Computed values

α-cristobalite SiO₂(101) with 4.9 Q³ silanols/nm², surface O atom (bonded to H and Si, and to Hf of the adsorbate; level with the adsorbate-free surface's top heavy atom) beside the adsorbed product of the step O-Hf(NEt2)3* → O-Hf(NEt2)(NEtCHMe)* + HNEt2 (earlier: Hf(NEt2)4 binds at O-H and loses NEt2 as HNEt2), coverage = 0.61/nm2
functional: HSE06 ΔSCF on r2SCAN+rVV10 geometries
remark: its lab check passed, but had no case like this; the product may have lower forms
O 1s core-electron binding energy (CEBE) from the adsorbate-free substrate's vacuum level on a scale anchored to one measured line: 539.67 eV
O 1s binding energy shift relative to the substrate peak: 1.72 eV

bare Ir(111), O atom (bonded to 2 H, and to Ir of the surface) of intact adsorbed H2O, coverage 0.98 per nm²
functional: PBEsol ΔSCF on r2SCAN+rVV10 geometries
binding energy E_b of the oxygen 1s level with respect to the Fermi energy after calibration to one experimental line: 533.04 eV

amorphous HfO₂ with 6.7 OH groups/nm², surface O atom (bonded to 3 Hf; 3.9 Å below the adsorbate-free surface's top heavy atom) beside intact adsorbed Si(OEt)4, coverage = 0.84/nm2
functional: HSE06 ΔSCF on r2SCAN+rVV10 geometries
remark: its lab check passed, but had no case like this; one small patch, and a learned potential made the glass; a bond of the surface opens
O 1s core-electron binding energy (CEBE) from the adsorbate-free substrate's vacuum level on a scale anchored to one measured line: 534.10 eV
O 1s binding energy shift relative to the substrate peak: -0.25 eV

clean α-Al₂O₃(0001), surface O atom (bonded to 2 Al, and to Hf of the adsorbate; 0.1 Å above the adsorbate-free surface's top heavy atom) beside the adsorbed product of the step HfCl4 → HfCl3* + Cl*, coverage = 0.73/nm2
functional: r2SCAN ΔSCF on r2SCAN+rVV10 geometries
remark: its lab check passed, but had no case like this; the product may have lower forms
O 1s core-electron binding energy (CEBE) from the adsorbate-free substrate's vacuum level on a scale anchored to one measured line: 535.30 eV
O 1s binding energy shift relative to the substrate peak: -0.03 eV
O 1s core-level shift excluding final-state screening, relative to the same line of the substrate: 0.13 eV
final-state relaxation term in BE(O 1s) − BE(substrate O 1s): -0.16 eV